Task: estimate the DFT-r2SCAN result for monolayer CuAlP$_2$S$_6$ in the CuInP$_2$S$_6$ structure (relaxed from a polar starting point, upward polarization) (remark: the same calculation in r2SCAN+rVV10 missed its lab check; another form is lower than the polar one).
Answer: mobile-cation height above the midplane 1.299 Å

Task: estimate the DFT-r2SCAN result for a CuInP2S6-type monolayer of CuInP2Se6 (at +2% biaxial strain, relaxed from a polar start, dipole pointing up) (remark: the same calculation in r2SCAN+rVV10 missed its lab check).
Answer: mobile-cation height above the midplane 1.337 Å